Calculated properties

| crystal | space group | case | functional | remark | result |
|---|---|---|---|---|---|
| Al4Sb3As | P-43m, no. 215 | Al-site Li, alloy with an ordered atomic arrangement | r2SCAN+rVV10 with HSE06 band edges | not converged with the cell's size; spin-orbit coupling matters here, and is left out | acceptor ionization energy (0/-) 0.17 eV; (0/-) charge transition level below the CBM 1.25 eV |
| 4H-silicon carbide | P63mc, no. 186 | Si-site Ge adjacent to C-site F, lowest-energy configuration for each charge state | r²SCAN | its two charges lie on unlike sites or axes; not checked against measurements | (3+/+) charge transition level above the VBM 0.46 eV; pressure dependence of the (+3/+1) level above EV, d(ET − EV)/dP -2 meV/GPa; linear pressure coefficient of E_CBM − ε(+3/+1) 4 meV/GPa |
| beta-silicon nitride | P63/m, no. 176 | Si-site Ge adjacent to Si-site C, total magnetization (μB): 0 for q = 0, 1 for q = -1, metastable minimum for q = 0 | HSE06 | - | acceptor ionization energy (0/-) 4.09 eV; (0/-) charge transition level below the CBM 1.67 eV |
| hexagonal lanthana | P-3m1, no. 164 | La-site Ge, total magnetization (μB): 1 for q = 0, 0 for q = -1, metastable minimum for q = -1 | DD-r2SCAN | one charge is never the lowest (negative U) | acceptor ionization energy (0/-) 3.44 eV; (0/-) charge transition level below the CBM 2.59 eV |
| gallium nitride | - | H interstitial adjacent to Ga-site Ca, lowest-energy configuration for each charge state | HSEsol | not checked against measurements | (+/0) charge transition level above the VBM 0.00 eV; pressure dependence of the (+1/0) level above EV, d(ET − EV)/dP -5 meV/GPa; linear pressure coefficient of E_CBM − ε(+1/0) 42 meV/GPa |
| monoclinic hafnia | P21/c, no. 14 | Hf-site Rh | DD-RSH-CAM | less sure for a partly filled d or f shell; an unsure finite-size correction | (3-/5-) charge transition level above the VBM 6.39 eV; (3-/5-) charge transition level below the CBM 0.45 eV |
| antiferrodistortive STO | - | Ti-site Mo, spin state with total moment 0 μB for defect charge +2 and 1 μB for defect charge +1 | HISS | depends on the cell's size; may include a distortion of the host itself; this method missed its lab check | (2+/+) charge transition level above the VBM 2.71 eV; (2+/+) charge transition level below the CBM 1.35 eV |
| MgZn7Se8 | F-43m, no. 216 | Zn-site As, chemically ordered alloy, 4b site, 4 Se neighbors, mean bond length 2.47 Å | r2SCAN with HSE06 band edges | the host's gap may be too narrow | (+/0) charge transition level above the VBM 1.74 eV; donor ionization energy (+/0) 0.75 eV; acceptor ionization energy (0/-) 2.14 eV; (0/-) charge transition level below the CBM 0.36 eV |
| diamond cubic Si | Fd-3m | Au on Si's site next to Sn on Si's site, net spin 1 μB at charge 0 and 0 μB at charge -1 | DD-r2SCAN | - | acceptor ionization energy (0/-) 0.77 eV; (0/-) charge transition level below the CBM 0.38 eV |
| alpha-gallium(III) oxide | R-3c, no. 167 | Ag interstitial | DD-RSH-CAM + a hydrogenic model with r2SCAN's band mass | a lower state may be missing; less sure for a partly filled d or f shell; the host's gap may be too wide; this method missed its lab check | (+/0) charge transition level above the VBM 5.87 eV; donor ionization energy (+/0) 0.02 eV |
| freestanding hexagonal BN monolayer with one B atom replaced by Zn and one H atom adsorbed next to it | - | - | HSE06 | such values missed their lab check | (+/0) charge transition level above the VBM -0.47 eV; (+1/0) transition level referenced to vacuum -7.04 eV; acceptor ionization energy (0/-) 4.23 eV; (0/-1) transition level referenced to vacuum -2.34 eV; (-/2-) charge transition level above the VBM 6.18 eV; (-1/-2) transition level referenced to vacuum -0.39 eV |
| orthorhombic PZO | - | Pb-site W, at the 4h position with 8 O nearest neighbours, average bond length 2.73 Å | HSE06 | spin-orbit coupling matters here, and is left out; less sure for a partly filled d or f shell; the host's gap is unsure | (4+/2+) charge transition level above the VBM 2.39 eV; (4+/2+) charge transition level below the CBM 1.53 eV; (-/2-) charge transition level above the VBM 3.30 eV; (-/2-) charge transition level below the CBM 0.63 eV; (2-/4-) charge transition level above the VBM 3.39 eV; (2-/4-) charge transition level below the CBM 0.54 eV |
| NH3 substituting for Se in freestanding monolayer 2H-WSe2 | - | - | HSE06 | a charge is only barely stable; such values missed their lab check | (2+/+) charge transition level above the VBM 0.07 eV; (2+/+) charge transition level below the CBM 2.00 eV; (+2/+1) transition level referenced to vacuum -5.40 eV |
| Al7BN8 | Cm, no. 8 | B-site Pd, alloy with an ordered atomic arrangement | HSE06 | less sure for a partly filled d or f shell; the host's gap may be too narrow | (2-/3-) charge transition level above the VBM 3.97 eV; (2-/3-) charge transition level below the CBM 1.08 eV |
| Mn adatom on a freestanding 2H-MoS2 monolayer | - | - | r2SCAN+rVV10 + SOC | such values missed their lab check | (2+/+) charge transition level above the VBM -0.44 eV; (2+/+) charge transition level below the CBM 2.17 eV; (+2/+1) transition level referenced to vacuum -6.56 eV; (+/0) charge transition level above the VBM 1.28 eV; donor ionization energy (+/0) 0.45 eV; (+1/0) transition level referenced to vacuum -4.84 eV |
| aluminum nitride | - | N vacancy adjacent to Al-site Sc, lowest-energy configuration for each charge state | r²SCAN | not checked against measurements | acceptor ionization energy (0/-) 3.61 eV; pressure dependence of the (0/-1) level above EV, d(ET − EV)/dP 8 meV/GPa; linear pressure coefficient of E_CBM − ε(0/-1) 34 meV/GPa |
| tetragonal rutile tin dioxide | - | Sn-site Sb adjacent to O-site N, lowest-energy configuration for each charge state | HSE06 | not checked against measurements | (+/0) charge transition level above the VBM 1.77 eV; pressure dependence of the (+1/0) level above EV, d(ET − EV)/dP -2 meV/GPa; linear pressure coefficient of E_CBM − ε(+1/0) 58 meV/GPa |
| HZO | P-1, no. 2 | Zr-site Li, alloy with an ordered atomic arrangement | DD-RSH-CAM | a charge may not be stable | (+/0) charge transition level above the VBM 2.20 eV; donor ionization energy (+/0) 4.33 eV; acceptor ionization energy (0/-) 2.40 eV; (0/-) charge transition level below the CBM 4.12 eV |
| alpha-quartz silica | P3221, no. 154 | O-site F adjacent to Si-site Al, lowest-energy configuration for each charge state | HSE06 | the pair may not be bound; its two charges lie on unlike sites or axes; not checked against measurements | (0/2-) charge transition level above the VBM 6.69 eV |
| monoclinic arsenic selenide | P21/c, no. 14 | Se-site C, 4e site, 2-fold As coordination, ⟨d⟩ = 2.41 Å | r2SCAN+rVV10 with HSE06 band edges | a lower state may be missing; a charge may not be stable | (2+/0) charge transition level above the VBM 0.14 eV; (2+/0) charge transition level below the CBM 1.85 eV |
| rhombohedral BTO | - | Fe interstitial | HSE06 | a lower state may be missing; a charge may not be stable; less sure for a partly filled d or f shell; the host's gap is unsure; this method missed its lab check | (2+/+) charge transition level above the VBM 3.37 eV; (2+/+) charge transition level below the CBM 0.79 eV |
| alpha-Al2O3 | R-3c | Tc on Al's site, in its lowest form at each charge | r²SCAN | not checked against measurements | (+/0) charge transition level above the VBM 3.40 eV; pressure dependence of the (+1/0) level above EV, d(ET − EV)/dP 3 meV/GPa; linear pressure coefficient of E_CBM − ε(+1/0) 46 meV/GPa |
| vanadium on Sn's site in free-standing monolayer 1T-SnS2 | - | - | r2SCAN+rVV10 + SOC | such values missed their lab check | acceptor ionization energy (0/-) 1.09 eV; (0/-) charge transition level below the CBM 0.86 eV; (0/-1) transition level referenced to vacuum -6.02 eV; (-/2-) charge transition level above the VBM 2.61 eV; (-/2-) charge transition level below the CBM -0.65 eV; (-1/-2) transition level referenced to vacuum -4.50 eV |
| InAlP2 | P-4m2, no. 115 | Al-site W | HSE06 | spin-orbit coupling matters here, and is left out; less sure for a partly filled d or f shell | (+/0) charge transition level above the VBM 1.28 eV; donor ionization energy (+/0) 0.99 eV; acceptor ionization energy (0/-) 1.84 eV; (0/-) charge transition level below the CBM 0.43 eV |